{"formula": "Rh(O2)F4", "sg": "P-1", "xc": "r2SCAN+rVV10", "energy offset ΔE to the next same-spin valence band [eV]": 0.03}
{"formula": "Ca2AlO3Cl", "sg": "P4/nmm", "xc": "r2SCAN+rVV10 shifted to the HSE06 gap", "refractive index n (λ → ∞)": 1.79, "ε∞": 3.20, "refractive index n (λ = 589 nm)": 1.81, "long-wavelength birefringence": 0.023, "refractive-index anisotropy at 589 nm": 0.025, "reciprocal dispersive power": 56}